Crystal & Space group & System & observed & Functional & Remark & Ionisation energy [eV] \\
\hline
Ga$_5$PAs$_4$ & I$\bar{4}$m2, tetragonal & (100) face, 6.0 Å film & - & r²SCAN & - & 5.30 \\
KFeMo2O8 & P-3m1 & (10-10) surface, 9.8 Å film & - & r²SCAN & - & 5.84 \\
Ba$_2$CdAsBi & Cmc2$_1$, orthorhombic & (110) face, 9.1 Å film & - & GGA-PBEsol & - & 2.67 \\
Zr$_2$SrBaO$_6$ & I$\bar{4}$2m, tetragonal & (100) face, 8.7 Å film & - & TPSS & - & 5.75 \\
SrZnAsF & - & (100) film, about 8 Å thick, with P for the outermost As & - & vdW-DF2 & - & 3.92 \\
BiSbSe$_2$Te & R3m, rhombohedral & 2D sheet, 2 layers & - & r2SCAN+D4 & - & 5.62 \\
SnHgCs$_2$Te$_4$ & I$\bar{4}$2m, tetragonal & (100) face, 9.0 Å film & - & HISS & - & 5.86 \\
RuTl$_2$Cl$_2$Br$_4$ & C2/m, monoclinic & (001) face, 11.6 Å film & - & r²SCAN & - & 5.91 \\
Cs3Rb2I5 & - & (100) film, about 8 Å thick ({211} on the underlying cubic axes), with Tl for the outermost Cs & - & LDA & - & 5.57 \\
RhNbBaO$_6$ & P312, trigonal & (11$\bar{2}$0) face, 10.5 Å film & - & r²SCAN & - & 6.09 \\
Ga$_2$In$_2$S$_5$Se & C2, monoclinic & (100) face, 13.9 Å film & - & GGA-PBEsol & doubtful: the cells may differ in a second way, such as a distortion that only some of them made, so their differences needn't come from the stated change & 6.04 \\
ZnO & I4cm & (110) surface, 13.5 Å film & ZnO (P63mc): ionisation energy 8 eV (approximate) & GGA-PBEsol & - & 6.03 \\